Simulation summary

compound & symmetry & method & lattice parameter along the a axis [angstrom] & unit-cell parameter b [angstrom] & cell length c [angstrom] & calculated density [g/cm3] & mean nearest-neighbour (NN) spacing [angstrom] & conventional-cell β [°] \\
\hline
As$_{4}$Te$_{3}$S$_{3}$ & Cm & HSE06+D3 & 13.89 & 3.770 & 9.743 & 5.089 & 2.441 & 95.15 \\